YPd2Au8 in C2/m by r²SCAN → electrons per atom (filled shells, Y 4d) 2.2, band centre from the Fermi level (filled shells, Y 4d) -3.61 eV, electrons per atom (filled shells, Pd 4d) 9.5, band centre from the Fermi level (filled shells, Pd 4d) -2.14 eV, electrons per atom (filled shells, Au 5d) 9.7, band centre from the Fermi level (filled shells, Au 5d) -4.46 eV